Simulation summary

With r²SCAN+rVV10, we obtain for ordered SiSe0.25S0.75 (No. 1) a hole effective mass (harmonic mean over directions) of 0.561 m_e and a mixing energy relative to SiSe and SiS in the Cmc21 structure of 3.116 meV atom⁻¹.
With r²SCAN+rVV10, we obtain for chromium aluminum fluoride (CrAlF6) (No. 148) a highest spin magnetic moment among all atomic sites of 2.550 μB.